BaCaSi (Pnma, no. 62) | SCAN | formation energy -0.5 eV per atom
tetragonal perovskite KCrF3 | r2SCAN+U | formation energy -2.9 eV per atom
Ti2SnO4 (Cmmm, no. 65) | r2SCAN+U+rVV10 | formation energy -2.8 eV per atom
Bi4TeS5 (P21/c) | r2SCAN+rVV10 | formation energy -0.4 eV per atom
Ti2WO7 (P2_1, no. 4) | r2SCAN+rVV10 | formation energy -2.9 eV per atom
AuGa3O6 (Pmna, no. 53) | DFT (r2SCAN) | formation energy -1.5 eV per atom
BaZnSbTe4 (I4/mcm, no. 140) | DFT (r2SCAN) | formation energy -0.6 eV per atom
Ni4Co4RhS8 (F-43m, no. 216) | DFT (r2SCAN) | formation energy -0.5 eV per atom